Calculated properties

At the r2SCAN level, orthorhombic Y$_2$Mg$_3$Ag$_9$ intermetallic (C222, orthorhombic) shows a width of the hyperbolic region of 0.00 eV and a ⟨ε$_2$^inter⟩ (800–2500 nm) of 43.